formula & space group & case & theory & remark & result \\
\hline
GaCl (gallium monochloride) & #12 & +1.2% shear deformation between [100] and [010] & B3LYP & - & computed band gap E$_{g}$ 1.69 eV \\
KTlSeS & Ima2 & +0.75% uniaxial strain along [010] & r2SCAN & without LO-TO splitting & maximum zone-center phonon frequency (no LO-TO splitting) 272 cm-1 \\
Cd$_{2}$AsP$_{3}$ & #5 & - & B1WC & - & computed band gap E$_{g}$ 1.37 eV \\
Cd$_{6}$S$_{3}$SeTe$_{2}$ & #156 & - & r2SCAN & - & lowest optical-branch frequency at the BZ center (negative for an imaginary mode) 20.36 cm-1; κ$_{l}$,avg (300 K) 3.241 W m-1 K-1; in-plane (⊥ c) lattice thermal conductivity at 300 K 3.600 W m-1 K-1; mean κ$_{lat}$ of the monoisotopic crystal at T = 300 K 3.291 W m-1 K-1 \\
TiHf2S4Se2 & P-3m1 & - & r2SCAN+rVV10 & - & computed band gap E$_{g}$ 0.24 eV \\
Ca3ZnO4 & Cmmm & - & r2SCAN & doubtful & hole effective mass (harmonic mean over directions) 1.229 m_0 \\
In$_{4}$AlN$_{5}$ & #160 & uniaxial [1$\bar{1}$00] strain of -4.5% & optPBE-vdW & - & strain energy 14.43 meV atom⁻¹; longitudinal stress in uniaxial tension (+) or compression (−) -6.390 GPa \\
SrPbSO$_{6}$ & #149 & - & PBEsol & doubtful & hole effective mass (harmonic mean over directions) 4.329 m_0 \\